Calculated properties

| Crystal | Space group | Method | Remark | Result |
|---|---|---|---|---|
| Mn2O2(SO4) | #160 | r2SCAN+U | the magnetic order is undecided | largest atomic moment 3.75 μB; magnetisation 0.75 T; size of the spin polarisation at Fermi level 100 %; lead of parallel spins over the best other order 3 meV per magnetic atom |
| Sr2CoPdO4 | I4/mmm | HSE | - | largest atomic moment 2.49 μB; magnetisation 0.00 T; lead of parallel spins over the best other order -20 meV per magnetic atom |